| formula | symmetry | case | functional | result |
|---|---|---|---|---|
| GeSbSe₄ | P1̄ | - | r2SCAN+rVV10 | volume 28.3 Å³/atom |
| NbMnGe | P-62m | double counting: fixed, bands: pbesol, kelvin: 600 | PBEsol+DMFT at 600 K with a fixed double counting, paramagnetic | paramagnet's gap by DMFT 0.0 eV; mass enhancement by DMFT 3.19; electronic heat capacity coefficient γ by DMFT, per formula unit 24.6 mJ/(mol K²); paramagnet's largest lasting local moment along one axis by DMFT 1.53 μB; largest instantaneous local moment along one axis by DMFT 2.45 μB |
| AgCu₂SbO₄ | C2/c | - | r2SCAN+rVV10 | volume 11.9 Å³/atom |
| FeGeTe3 | Pmn21 | - | r2SCAN+rVV10 | formation energy -0.04 eV/atom |
| Cr₃Ru₁₃Si₁₆ | R3 | - | r²SCAN | net magnetic moment 0.19 μB/atom |
| CuGeNbO₅ | Pca2₁ | non-spin-polarized | r²SCAN | density 5.94 g/cm³; cohesive energy 5.54 eV/atom |
| HgAlSiSb₃ | P4/nmm | - | r2SCAN+rVV10 | volume 24.4 Å³/atom |
| Pb₈Ti₈O₂₃ | Pm | - | r2SCAN+U | formation energy -2.48 eV/atom |